NiBaSb₂ in Cmcm, No. 63 by r2SCAN+rVV10 -> 5p orbital population per Ba atom (occupied states) 6.0, occupied Ba 5p band centre relative to E_F -13.66 eV, 3d orbital population per Ni atom (occupied states) 9.0, occupied Ni 3d band centre relative to E_F -1.84 eV, 5s orbital population per Sb atom (occupied states) 1.8, occupied Sb 5s band centre relative to E_F -9.51 eV
Au₂RhBa₆S in R3, No. 146 by r2SCAN -> 5p orbital population per Ba atom (occupied states) 6.0, occupied Ba 5p band centre relative to E_F -14.17 eV, 4d orbital population per Rh atom (occupied states) 9.1, occupied Rh 4d band centre relative to E_F -1.59 eV, 5d orbital population per Au atom (occupied states) 9.9, occupied Au 5d band centre relative to E_F -4.66 eV
Rb2PdCl2F4 in I4/mmm by r2SCAN -> 4p orbital population per Rb atom (occupied states) 6.0, VBM-referenced center of mass of the occupied Rb 4p partial DOS -8.08 eV, 4d orbital population per Pd atom (occupied states) 7.8, VBM-referenced center of mass of the occupied Pd 4d partial DOS -3.35 eV, 3p orbital population per Cl atom (occupied states) 5.4, VBM-referenced center of mass of the occupied Cl 3p partial DOS -1.11 eV
Ru2TiGa in P4/mmm by r2SCAN -> 4d orbital population per Ru atom (occupied states) 7.4, occupied Ru 4d band centre relative to E_F -2.30 eV, 3d orbital population per Ti atom (occupied states) 2.7, occupied Ti 3d band centre relative to E_F -2.46 eV, 4s orbital population per Ga atom (occupied states) 1.0, occupied Ga 4s band centre relative to E_F -7.42 eV
Rh₆ZrHf in P4/mmm, No. 123 by r2SCAN -> 5d orbital population per Hf atom (occupied states) 2.9, occupied Hf 5d band centre relative to E_F -2.96 eV, 4d orbital population per Zr atom (occupied states) 2.9, occupied Zr 4d band centre relative to E_F -2.84 eV, 4d orbital population per Rh atom (occupied states) 8.2, occupied Rh 4d band centre relative to E_F -2.62 eV
CdK₂Sb₂ in C2/m, No. 12 by r2SCAN+rVV10 -> 5p orbital population per Sb atom (occupied states) 4.2, occupied Sb 5p band centre relative to E_F -2.34 eV
La3CO2 in P-3m1 by r2SCAN -> 5d orbital population per La atom (occupied states) 1.7, occupied La 5d band centre relative to E_F -2.77 eV, 4f orbital population per La atom (occupied states) 0.2, occupied La 4f band centre relative to E_F -2.87 eV, 2p orbital population per C atom (occupied states) 3.1, occupied C 2p band centre relative to E_F -1.31 eV
Pt₅NaGe₂ in Immm, No. 71 by r2SCAN -> 5d orbital population per Pt atom (occupied states) 9.0, occupied Pt 5d band centre relative to E_F -3.49 eV, 4s orbital population per Ge atom (occupied states) 1.5, occupied Ge 4s band centre relative to E_F -9.64 eV, 4p orbital population per Ge atom (occupied states) 2.8, occupied Ge 4p band centre relative to E_F -4.84 eV
Sc2AlCrS6 in R3 by r2SCAN -> 3d orbital population per Sc atom (occupied states) 1.6, 3p orbital population per Al atom (occupied states) 1.7, 3d orbital population per Cr atom (occupied states) 4.7, VBM-referenced center of mass of the occupied Cr 3d partial DOS -2.12 eV, 3p orbital population per S atom (occupied states) 4.8, VBM-referenced center of mass of the occupied S 3p partial DOS -2.47 eV
In₂Pt₃Sc in Cmmm, No. 65 by r2SCAN -> 5p orbital population per In atom (occupied states) 2.2, occupied In 5p band centre relative to E_F -4.40 eV
BaY2Ni4Ga2 in C2/m by r2SCAN -> 4s orbital population per Ga atom (occupied states) 1.3, occupied Ga 4s band centre relative to E_F -6.89 eV, 4p orbital population per Ga atom (occupied states) 2.7, occupied Ga 4p band centre relative to E_F -2.63 eV
BiFeO3 in Pm by r2SCAN+U -> 2p orbital population per O atom (occupied states) 5.1, VBM-referenced center of mass of the occupied O 2p partial DOS -2.63 eV